HSE06 on r²SCAN geometries gives an O atom (bonded to 1 In, 2 Ga and 1 Zn; 3.71 Å from the defect) at an O vacancy holding two H (charge 0; as two H on metals; the missing O was bonded to 3 Zn; nearest metals Zn at 1.6 Å, Zn at 2.1 Å, Zn at 2.3 Å, Zn at 3.1 Å and In at 3.7 Å) in amorphous InGaZnO4 (cooled at 270 K/ps) (remark: such values missed their lab check; a learned potential made the glass) a C_Q (e²qQ/h) of ¹⁷O of 3.29 MHz.
DFT-LDA gives a rocksalt-structured MgO/CaO superlattice with (110) interfaces (2 and 2 cation planes in turn, stress-free, space group Pmmn, pseudocubic axes a ≤ b) (remark: the same calculation in r2SCAN+rVV10 missed its lab check) a wavenumber of the soft transverse optical phonon polarised along a of 277 1/cm, a frequency of the soft mode polarized along b of 277 1/cm, a soft-mode frequency along the c axis of 138 1/cm, a soft-mode fraction of the ionic dielectric constant along a of 0.32, a fractional soft-mode contribution to ε$_{ion}$ along b of 0.32 and a fraction of the c-axis ionic permittivity due to the soft mode of 0.91.
r²SCAN+rVV10 gives 1,2,4-triazole adsorbed on β-Si3N4(0001) with 6.0 F and 6.0 NH per nm² (undissociated, 0.67 molecules/nm²) a surface deformation energy of 0.05 eV, an adsorbate preparation energy of 0.01 eV, an adsorbate-surface interaction energy E$_{int}$ at the adsorbed geometry of -0.63 eV and a nonlocal vdW term of the adsorption energy of -0.24 eV.
transition-state theory on optB88-vdW//r²SCAN+rVV10 predicts that the reaction Mo(PhEt)(PhEt·H)* + H2 → MoH(PhEt)* + PhEt·H2 on amorphous SiO2 with 4.1 OH per nm², carrying the product of O-H* + Mo(PhEt)2 → O-Mo(PhEt)(PhEt·H)* (1.45 nm² cell, gas at 10 Pa) (remark: not checked against measurements; a lower path may exist; one patch of a glass that a learned potential made; the precursor's own reaction is doubtful; the slab has a lower form; with estimated vibrations) has an Arrhenius activation energy for reaction from the adsorbed state (250 °C) of 0.83 eV, a log10 of the rate constant from the adsorbed state in s⁻¹ at 250 °C of 3.3, a lg(k$_{rev}$/s⁻¹), T = 250 °C of 11.3 and a log10 of the reactive uptake coefficient at 250 °C of -14.8.
RPBE//r²SCAN+rVV10 predicts that the reaction 1/2 Cl2(g) → Cl(surface) on Cl adsorbed on clean Cu(111), coverage 4.6 nm⁻² (in-plane supercell area: 0.66 nm2) (remark: r2SCAN+rVV10 missed its lab check) has a coverage-averaged reaction energy, 0 → this coverage of -1.49 eV and a mean energy of reaction for raising the coverage from 1.5 per nm² to this value of -1.50 eV.
rev-vdW-DF2 predicts that the reaction SiF3I* → SiF3* + I* on Si-terminated NbSi2(10-12) has a transition-state Si–I bond length for the bond being broken of 2.59 Å, a ν$_{imag}$ of the transition state (magnitude, slab frozen) of 69 1/cm, a net charge on the adsorbate at the saddle point (Bader partitioning) of -0.18 e and a zero-point energy correction to the forward activation energy of -0.02 eV.
r2SCAN meta-GGA predicts that Zn-Si co-doped wurtzite AlN with 16.7% Zn and 16.7% Si on the cation sites ((0001) film, +2% biaxial strain, one Al$_{32}$Zn$_8$Si$_8$N$_{48}$ SQS) (remark: the same calculation in r2SCAN+rVV10 missed its lab check) has a high-frequency dielectric constant perpendicular to the c axis of 4.52 and an ε$_{zz}$^∞ (z ∥ c) of 4.64.
ωB97M-V/SMD//B3LYP-D4 predicts that Cl⁻-mediated splitting of Ga(OH)$_2$(H$_2$O)-NHGa(OH)$_2$(H$_2$O) (GaN model cluster) at its Ga–N bond under aqueous conditions (1 M etchant, 3 more waters treated explicitly, direct channel with no intermediate adduct, distinct from the lowest-lying path found) (remark: this method missed its lab check; the metal has fewer neighbors than in many solids, so may react far more easily than its film; the metal may hold too few waters; ωB97M-V's barriers on metals are below measured ones; forms with a further bridge, which can be much lower, were left out) has an effective activation Gibbs energy at 25 °C (maximum rise above the lowest preceding minimum, reactants included) of 54.0 kJ mol⁻¹.
harmonic transition-state theory on RPBE//rev-vdW-DF2 gives the reaction Mo(cyclo[CCHCHCHCH])(Cp)* → Mo(Cp)* + cyclo[CCHCHCHCH]* on Si-terminated tetragonal MoSi2(112) a log10 k$_f$(200 °C) in s⁻¹ of 11.5, a log10 k$_f$(300 °C) in s⁻¹ of 11.9, a log10 k$_f$(400 °C) in s⁻¹ of 12.2 and a log10 of the reverse rate constant in s⁻¹ at 300 °C, per site at unit coverages of 1.8.
r2SCAN meta-GGA gives a lithium substitutional on gallium complexed with lithium at an interstitial site (Li$_{Ga}$–Li$_{i}$) in α-gallium nitride (charge -1, Cs symmetry, atom: the defect's Li with the shorter distance to its nearest N, with 4 N and 1 Li as neighbours) (remark: further local modes may be missing) an on-site force constant along the stiffest axis (all other atoms fixed) of 13.4 eV/Å², an on-site force constant along the intermediate principal axis (all other atoms fixed) of 3.71 eV/Å² and a smallest eigenvalue of the on-site force-constant matrix with all other atoms held fixed of 2.27 eV/Å².
ωB97M-V//ωB97X-D3(BJ) gives gaseous IrOCl3 (name: trichlorooxoiridium) (remark: not checked against measurements; a ground state's spin is unsure; lacks the spin-orbit correction) an anion vertical detachment energy of 4.78 eV.
r²SCAN+rVV10//rev-vdW-DF2 predicts that the reaction Ni(EtCp)2(g) + 2/3 Si3H8(g) → NiSi2(s) + 2 cyclo[C(CCH2)CHCHCHCH](g) + 17/3 H2(g) (remark: this method missed its lab check, putting depositions too far uphill) has a reaction energy from total electronic energies of 4.64 eV, a reaction free energy at 200 °C with each gas at 1 bar of 0.25 eV, a reaction free energy at 300 °C with each gas at 1 bar of -0.49 eV and a reaction free energy at 400 °C with each gas at 1 bar of -1.23 eV.
r²SCAN with HSE06 band edges + a polaron self-interaction correction predicts that Ge on Ti's site in anatase TiO2 (space group I41/amd) (remark: a charge may not be stable; the host's gap is unsure; the carriers probably lie mostly on the host's atoms) has a charge-state transition level (0/+) referenced to the VBM of 0.54 eV and a charge-state transition level (0/+) under the CBM of 3.10 eV.
optB86b-vdW on r²SCAN geometries gives an aluminum substitutional on nitrogen (AlN) in molybdenum mononitride (MoN) (space group Pnma) (remark: not checked against measurements; the perfect host can distort, which makes this less sure) an Al impurity formation energy, referenced to bulk Al and N$_2$ of 6.00 eV.
r2SCAN meta-GGA predicts that aluminum (Al) (space group Fm$\bar{3}$m) (tensile axis ∥ [110], all other σ$_{ij}$ = 0) has a frequency of the softest non-translational phonon mode in a small supercell under 10% tensile strain (negative values denote imaginary modes) of 1.29 THz.
detailed balance with unit sticking on RPBE//rev-vdW-DF2 predicts that Rh(CH2CHCHCH2)Cp adsorbed on Rh(211) (remark: the same calculation in rev-vdW-DF2 missed its lab check on binding energies) has a log10(k$_{des}$/s⁻¹) at 200 °C of 3.9, a log10(k$_{des}$/s⁻¹) at 300 °C of 6.3 and a log10(k$_{des}$/s⁻¹) at 400 °C of 7.9.
rev-vdW-DF2 gives iPrOH adsorbed on bare Ru(0001) (undissociated, 0.99 molecules/nm²) a shortest bond from adsorbate O to surface Ru of 2.25 Å.
transition-state theory on r²SCAN+rVV10 gives HfCl4 adsorbed on a full inhibitor layer of (dimethylamino)trimethylsilane (bound by SiMe3(NMe2) → SiC3H9* + C2H6N*; 1.3 per nm²) on bare C54-TiSi$_2$(001) slab (1.57 nm² periodic slab model) (remark: not checked against measurements; it binds more strongly between the inhibitors; the slab has a lower form; with estimated vibrations) an Arrhenius activation energy for molecular desorption (250 °C) of 0.54 eV, a log10(ν$_{des}$ / s⁻¹) for desorption of the intact molecule at 250 °C of 17.6, a base-10 logarithm of the rate constant for desorption of the intact molecule in s⁻¹ at 150 °C of 11.2 and a base-10 logarithm of the rate constant for desorption of the intact molecule in s⁻¹ at 250 °C of 12.4.
PBEsol ΔSCF on r²SCAN+rVV10 geometries predicts that a Ti atom (bonded to 4 Cl, and to O of the surface) of intact adsorbed TiCl4 on clean monoclinic HfO$_2$($\bar{1}$11) surface (surface concentration Γ = 0.76 nm⁻²) (remark: its lab check passed, but had no case like this; its calibration, in a metal, may not carry over; less sure, as electrons probably drifted into a level that the hole pulls down; less sure for a transition metal in a compound) has a Ti 2p3/2 binding energy (referenced to the vacuum level of the adsorbate-free surface, calibrated to one measured line) of 462.98 eV.
TASK on r²SCAN+rVV10 geometries predicts that an IrAl(001)/PbTiO$_3$(001)/IrAl(001) capacitor (P4mm film, Ir-terminated electrodes) under short-circuit boundary conditions (monodomain ferroelectric of 17 cation planes with PbO terminations, CsCl-type IrAl epitaxially strained to it, atomically sharp interfaces) (remark: not checked against measurements; the electrode is strained by up to 8.3%; sensitive to the k-mesh) has an out-of-plane electric field in the film (negative when opposite to the polarization) of -0.3 MV/cm.
DFT-LDA predicts that Pca2₁ HfO$_2$ with 3.12% Mg on cation sites, compensated by vacancies on 1.56% of O sites ((111)-oriented film, ε = +3% (biaxial), one Hf$_{31}$MgO$_{63}$ special quasirandom structure, monodomain, x1 along the long cell axis, x3 along P referenced to fluorite) (remark: not checked against measurements) has a C44 of 72 GPa, a C55 of 49 GPa and a C66 of 92 GPa.
harmonic transition-state theory on optB88-vdW//rev-vdW-DF2 gives the elementary step SiH$_2$Cl$_2$* → SiH$_2$Cl* + Cl* at the Si/Ti-terminated (0001) surface of Ti$_5$Si$_3$ (remark: the same calculation in rev-vdW-DF2 missed its lab check on barriers; the program warned about an electronic state; the barrier may be too low, as DFT didn't follow the whole path; it probably has a faster way to split) a log10 k$_f$(200 °C) in s⁻¹ of 12.4, a log10 k$_f$(300 °C) in s⁻¹ of 12.5, a log10 k$_f$(400 °C) in s⁻¹ of 12.6, a log10 of the reverse rate constant in s⁻¹ at 300 °C, per site at unit coverages of -2.1 and a log10 of the reactive sticking probability at 300 °C of 0.0.
scalar-relativistic r²SCAN gives an isolated system of one neutral lithium atom and one neutral thallium atom (pair potential normalized to the Coulomb repulsion of the bare nuclei, lowest electronic state obtained) (remark: not checked against measurements; lacks spin-orbit coupling, which matters here) a screening function at an interatomic distance of 0.7 Å of 0.0301, a screening function at an interatomic distance of 0.8 Å of 0.0219, a screening function at an interatomic distance of 0.9 Å of 0.0159, a screening function at an interatomic distance of 1 Å of 0.0115, a screening function at an interatomic distance of 1.1 Å of 0.00843 and a screening function at an interatomic distance of 1.2 Å of 0.00621.
r²SCAN+rVV10//rev-vdW-DF2 predicts that Hf(NO$_3$)$_4$ in solid form (molecular crystal, P21/c symmetry, primitive-cell Z = 4, hypothetical structure with the Ti analogue as template) (remark: the same calculation in rev-vdW-DF2 missed its lab check on differences between like compounds; melting and decomposition are ignored) has a log10 vapour pressure (Pa) at -25 °C of -4.3, a log10 vapour pressure (Pa) at 25 °C of -0.9, a log10 vapour pressure (Pa) at 75 °C of 1.5 and a sublimation temperature T$_{sub}$ at a vapour pressure of 1 mmHg of 364 K.